First-principles data

* bulk ZnO (P63mc) in which sulfur occupies 2.78% of the oxygen positions (impurity density 1.2×10²¹ cm⁻³), periodic neutral impurities, r2SCAN lattice of the undoped host: r2SCAN (remark: not checked against measurements) mean lattice strain Δa/a on cell relaxation 0.467 %, lattice strain Δc/c₀ at zero stress 0.507 %, linear strain transverse to c on releasing the cell constraint 0.446 %, linear lattice dilation per unit dopant density 3.97 Å^3, calculated shift in band-gap energy when only the dopants' lattice strain is included -0.022 eV